DFT results

crystal	system	method	remark	quadrupole coupling eQVzz/h of ¹¹B [MHz]	net spin on the atom (in its Voronoi cell) [electrons]
cubic BN	S_N-v_B, charge +1, spin 1/2, about Cs symmetry, nucleus: B with 3 N at 1.53 to 1.55 Å and 1 S at 1.88 Å, 3.1 Å from the atom with the most spin, mean of 2 alike	r2SCAN on HSE06 geometries	may be spin-contaminated	1.11	0.046